Simulation summary

Crystal, Symmetry, System, Functional, Result, experiment
Hf3Rh6Zn2Ga, "Immm, #71", -, PBEsol, softest optical mode frequency at q = 0 (negative if unstable) 85.48 1/cm, -
cubic cesium silver indium chloride, -, -, PBEsol, softest optical mode frequency at q = 0 (negative if unstable) 35.93 1/cm, -
Ca3Mg3Zn2, "P-62m, #189", -, PBEsol, softest optical mode frequency at q = 0 (negative if unstable) 84.93 1/cm, -
LiTaIrAl, F-43m, +3% biaxial strain in the (001) plane, PBEsol, softest optical mode frequency at q = 0 (negative if unstable) 155.7 1/cm, -
Ca2NiPdIn4, "Amm2, #38", -, MACE-MPA-0 (machine-learned potential), softest optical mode frequency at q = 0 (negative if unstable) 62.90 1/cm, -
L12 PdCu3, -, -, PBEsol, softest optical mode frequency at q = 0 (negative if unstable) 152.2 1/cm, -
Sr2AuN, "R-3m, #166", -, PBEsol, softest optical mode frequency at q = 0 (negative if unstable) 62.32 1/cm, -
Zn4S3Te, "R3m, #160", -3% uniaxial strain along [0001], Stillinger-Weber (force field), softest optical mode frequency at q = 0 (negative if unstable) 59.22 1/cm, -
InBiO4, "Cmmm, #65", +0.75% biaxial strain in the (001) plane, PBEsol, softest optical mode frequency at q = 0 (negative if unstable) 65.25 1/cm, -
SrRh2B2N, "I4/mmm, #139", at 5 GPa, r2SCAN, softest optical mode frequency at q = 0 (negative if unstable) 133.1 1/cm, -
Ti2N2O, "Cmc21, #36", -, r2SCAN, softest optical mode frequency at q = 0 (negative if unstable) 116.0 1/cm; average lattice thermal conductivity at 300 K 11.02 W/mK; orientation-averaged phonon thermal conductivity at 300 K for isotopically pure material 11.09 W/mK, -
MgV2S6, "C2/m, #12", "+3% biaxial strain in the (001) plane, other dimensions held", r2SCAN, softest optical mode frequency at q = 0 (negative if unstable) 76.86 1/cm, -
RuAu5, "Cmmm, #65", -, PBEsol, softest optical mode frequency at q = 0 (negative if unstable) 81.17 1/cm, -
Ba2Br5, Ibam, -, r2SCAN, softest optical mode frequency at q = 0 (negative if unstable) 38.67 1/cm, -
Co4PtAl5, "P4/mmm, #123", +1.12% shear strain between [110] and [001], PBEsol, softest optical mode frequency at q = 0 (negative if unstable) 61.99 1/cm, -
Zr4In2BO, "P-3m1, #164", -, MACE-MPA-0 (machine-learned potential), softest optical mode frequency at q = 0 (negative if unstable) 52.99 1/cm, -
MgPd5Al4, P4/mmm, -, PET-OMat-S (machine-learned potential), softest optical mode frequency at q = 0 (negative if unstable) 56.42 1/cm, -
silicon carbide (SiC), "Imm2, #44", at 10 GPa, r2SCAN, softest optical mode frequency at q = 0 (negative if unstable) 258.0 1/cm; average lattice thermal conductivity at 300 K 276.2 W/mK; orientation-averaged phonon thermal conductivity at 300 K for isotopically pure material 304.3 W/mK, SiC (phase not stated) at ambient pressure: thermal conductivity = 4.9 W/(cm K) (approximate)
Cd2Si2PSb3, "C2, #5", -, PBEsol0+SOC, softest optical mode frequency at q = 0 (negative if unstable) 46.00 1/cm, -
BeCdSe2, "Cm, #8", -, r2SCAN, softest optical mode frequency at q = 0 (negative if unstable) 39.67 1/cm; direction-averaged optical dielectric constant 6.150; directionally averaged long-wavelength refractive index 2.480, -
Pb2IrO3, "Immm, #71", -, r2SCAN, softest optical mode frequency at q = 0 (negative if unstable) -128.5 1/cm, -
In3Al2N2P3, "R3m, #160", +1.2% uniaxial strain along [1-100], r2SCAN, softest optical mode frequency at q = 0 (negative if unstable) 42.97 1/cm, -
CsBrF6, R-3m, -, LDA, softest optical mode frequency at q = 0 (negative if unstable) 61.74 1/cm, -
HfAg2Zn, Fm-3m, -, PBEsol, softest optical mode frequency at q = 0 (negative if unstable) 117.6 1/cm; EPC constant λ 0.591; electronic mean free path at T = 300 K 5.217 nm, -